Simulation summary

Q: What does MACE-MPA-0+D3(BJ) (machine-learned potential) give for orthorhombic S1 Se1 Sn1 [Pmn2_1]?
A: The heat of formation is -0.48 eV/atom.

Q: What does PET-OMat-S (machine-learned potential) give for tetragonal Al1 Ta1 Ti2 [P4/mmm]?
A: The heat of formation is -0.22 eV/atom.

Q: What does N12 give for trigonal ordered Mg0.125Hg0.875S0.5Se0.5 [P3m1]?
A: The heat of formation is -0.25 eV/atom.

Task: estimate the SCAN result for trigonal Hf1 Nb1 Se2 Te2 [P3m1] (remark: doubtful: it includes the strain energy of another functional's geometry).
Answer: heat of formation -0.89 eV/atom

Q: What does GGA-PBEsol give for YZnIn [C2/m]?
A: The heat of formation is -0.48 eV/atom.

Q: What does OFR2 give for tetragonal In1 O1 Se2 Y1 [P4/nmm]?
A: The heat of formation is -1.90 eV/atom.

Q: What does r²SCAN give for monoclinic O6 Sn1 Ta2 [C2/m]?
A: The heat of formation is -2.66 eV/atom.

Task: estimate the GGA-PBEsol result for ZnIr2Ge [Fm-3m].
Answer: heat of formation -0.20 eV/atom

Task: estimate the LDA result for monoclinic In1 Ir1 Y1 [C2/m] (remark: doubtful: it includes the strain energy of another functional's geometry).
Answer: heat of formation -0.58 eV/atom

Task: estimate the BEEF-vdW result for tetragonal Ag1 Ge2 Zr1 [P4/nmm].
Answer: heat of formation -0.33 eV/atom

Task: estimate the GGA-PBEsol result for hexagonal Cr4 N3 Si1 [P6_3/mmc] (remark: not the ground state; doubtful).
Answer: heat of formation -0.49 eV/atom

Task: estimate the HSE06 result for orthorhombic As2 Co5 Sn1 [Immm] (remark: doubtful).
Answer: heat of formation -0.07 eV/atom